crystal & symmetry & system & functional & remark & result \\
\hline
Co$_{3}$Cu$_{7}$ & C2/m & - & DFT-r2SCAN & - & density of states within about 0.2 eV of the Fermi level 0.551 states/eV per atom; spin polarisation near the Fermi level -51.19 %; largest spin moment on one atom 1.853 μB \\
ZrSnSe$_{4}$ & - & sheet, under an in-plane biaxial strain of -1% & DFT-PBEsol & - & density of states within about 0.2 eV of the Fermi level 0.202 states/eV per atom; energy relative to the unstrained cell 2.027 meV/atom; mean in-plane stress, positive in tension -0.761 N/m \\
Co$_{3}$Ni$_{3}$Sn$_{2}$ & R3m & - & BEEF-vdW & doubtful: the average over energy may be far from the value at the Fermi level itself, and can even change the other way & density of states within about 0.2 eV of the Fermi level 1.299 states/eV per atom \\
ZrCu3S4 & P-43m & -1.5% biaxial strain in the (001) plane & DFT-r2SCAN & - & density of states within about 0.2 eV of the Fermi level 0.991 states/eV per atom; energy relative to the unstrained cell 2.870 meV/atom; mean in-plane stress, positive in tension -1.394 GPa \\
CeCo3B2 & P6/mmm & - & WC & - & density of states within about 0.2 eV of the Fermi level 0.543 states/eV per atom \\
MgAgAs-type ErNiSb & - & - & DFT-r2SCAN & - & density of states within about 0.2 eV of the Fermi level 2.091 states/eV per atom; mean Fermi velocity 0.193 10⁵ m/s; spin polarisation near the Fermi level -98.86 %; largest spin moment on one atom 2.880 μB \\
AuCu$_{2}$AsSe$_{4}$ & P$\bar{4}$2m & - & DFT-r2SCAN & - & density of states within about 0.2 eV of the Fermi level 0.682 states/eV per atom \\
Ag$_{4}$Mg$_{5}$Ga & P4/mmm & - & DFT-PBEsol & - & density of states within about 0.2 eV of the Fermi level 0.310 states/eV per atom \\
Ti4CdC2As & P-6m2 & on the lattice of Hf4CdC2As & DFT-r2SCAN & - & density of states within about 0.2 eV of the Fermi level 0.709 states/eV per atom \\
Hf2VS6 & R-3 & at 3 GPa & rMGGAC & doubtful: the run may have ended in a false, metastable or unconverged electronic or spin state & density of states within about 0.2 eV of the Fermi level 0.439 states/eV per atom; spin polarisation near the Fermi level 92.38 %; largest spin moment on one atom 1.295 μB \\
Zn$_{3}$Ge & P6$_{3}$/mmc & - & DFT-PBEsol & - & density of states within about 0.2 eV of the Fermi level 0.333 states/eV per atom \\
Cr$_{2}$PdTe$_{6}$ & P$\bar{3}$1m & - & OFR2 & - & density of states within about 0.2 eV of the Fermi level 0.412 states/eV per atom; spin polarisation near the Fermi level 29.26 %; largest spin moment on one atom 2.872 μB \\
Ta2Mo3C2N3 & P3m1 & - & DFT-PBEsol & - & density of states within about 0.2 eV of the Fermi level 0.201 states/eV per atom \\
kotulskite (PdTe) & - & - & WC & - & density of states within about 0.2 eV of the Fermi level 0.491 states/eV per atom; mean Fermi velocity 5.850 10⁵ m/s \\
NaLi2MoO4 & I-42m & on the lattice of NaLi2CrO4 & r²SCAN+rVV10 & - & density of states within about 0.2 eV of the Fermi level 0.180 states/eV per atom; spin polarisation near the Fermi level 99.99 %; largest spin moment on one atom 0.777 μB \\
CaCu2In & R-3m & - & r²SCAN+D4 & - & density of states within about 0.2 eV of the Fermi level 0.387 states/eV per atom; mean Fermi velocity 7.973 10⁵ m/s \\